Simulation summary

monoclinic hafnium dioxide in P2_1/c, yttrium–titanium complex (Y_Hf–Ti_Hf), charge 0, spin 1/2, about C1 symmetry, nucleus: O with 3 Hf at 2.05 to 2.13 Å, 2.72 Å from the atom with the most spin; r2SCAN on HSE06 geometries (remark: a lower, rearranged state exists; in a test radical the isotropic part was over 25% off the all-electron value); isotropic ¹⁷O HFCC: -5.62 MHz; anisotropic ¹⁷O hyperfine coupling constant b (A∥ = a + 2b): -5.61 MHz
α-aluminium oxide in R-3c, vacancy–zinc complex (V_Al–Zn_Al), charge -1, spin 3/2, about C1 symmetry, nucleus: O with 3 Al at 1.82 to 2.01 Å and 1 Zn at 2.13 Å, 5.6 Å from the atom with the most spin; HSE (remark: the ground state is unsure); isotropic ¹⁷O HFCC: -8.43 MHz; anisotropic ¹⁷O hyperfine coupling constant b (A∥ = a + 2b): -5.77 MHz; ¹⁷O quadrupolar coupling constant C_Q: 2.44 MHz; quadrupolar asymmetry parameter η_Q: 0.45; local spin population from Voronoi analysis: 0.099 electrons; site-projected net spin of s character (PAW sphere): 0.004 electrons
ordered Hf0.5Zr0.5O2 in Pc, titanium–scandium complex (Ti_Hf–Sc_Hf), polar orthorhombic phase, Hf and Zr in alternate (001) planes, charge 0, spin 1/2, about C1 symmetry, nucleus: O with 1 Ti at 1.86 Å, 1 Zr at 2.26 Å and 1 Hf at 2.41 Å, 2.4 Å from the atom with the most spin; PBEsol on HSE06 geometries (remark: a lower, rearranged state exists); isotropic ¹⁷O HFCC: -16.6 MHz; anisotropic ¹⁷O hyperfine coupling constant b (A∥ = a + 2b): -32.7 MHz; local spin population from Voronoi analysis: 0.213 electrons
m-zirconium oxide, hafnium–germanium complex (Hf_Zr–Ge_Zr), charge -1, spin 1/2, about C1 symmetry, nucleus: O with 3 Zr at 2.10 to 2.21 Å, 2.46 Å from the atom with the most spin; PBEsol on HSE06 geometries (remark: this charge is never the stable one); isotropic ¹⁷O HFCC: -27.9 MHz; anisotropic ¹⁷O hyperfine coupling constant b (A∥ = a + 2b): -7.43 MHz; ¹⁷O quadrupolar coupling constant C_Q: -0.95 MHz; local spin population from Voronoi analysis: 0.060 electrons
α-quartz silicon dioxide, iridium in an interstitial position, charge 0, spin 1/2, about C1 symmetry, nucleus: O with 2 Si at 1.61 to 1.63 Å, 2.91 Å from the atom with the most spin; HSE; isotropic ¹⁷O HFCC: -7.65 MHz; anisotropic ¹⁷O hyperfine coupling constant b (A∥ = a + 2b): -2.40 MHz; ¹⁷O quadrupolar coupling constant C_Q: -5.48 MHz; quadrupolar asymmetry parameter η_Q: 0.06; local spin population from Voronoi analysis: 0.018 electrons; site-projected net spin of s character (PAW sphere): 0.001 electrons
MgO in Fm-3m, Ga on Mg's site next to a vacancy of Mg, charge +1, spin 1, about C2v symmetry, nucleus: O with 5 Mg at 2.02 to 2.06 Å, 3.06 Å from the atom with the most spin, mean of 2 alike; HSE; isotropic ¹⁷O HFCC: -3.34 MHz; anisotropic ¹⁷O hyperfine coupling constant b (A∥ = a + 2b): -2.72 MHz; ¹⁷O quadrupolar coupling constant C_Q: -0.66 MHz; quadrupolar asymmetry parameter η_Q: 0.78; local spin population from Voronoi analysis: 0.059 electrons; site-projected net spin of s character (PAW sphere): 0.001 electrons
beta-Ga2O3 in C2/m, Be on Ga's site next to Ge on Ga's site, charge +1, spin 1/2, on the Ga site with 4 O at a mean 1.84 Å and the Ga site with 4 O at a mean 1.84 Å, about C1 symmetry, nucleus: O with 1 Be at 1.90 Å and 2 Ga at 2.09 to 2.12 Å, with the most spin; HSE; isotropic ¹⁷O HFCC: -52.9 MHz; anisotropic ¹⁷O hyperfine coupling constant b (A∥ = a + 2b): -133 MHz; ¹⁷O quadrupolar coupling constant C_Q: -14.2 MHz; quadrupolar asymmetry parameter η_Q: 0.09; local spin population from Voronoi analysis: 0.916 electrons; site-projected net spin of s character (PAW sphere): 0.013 electrons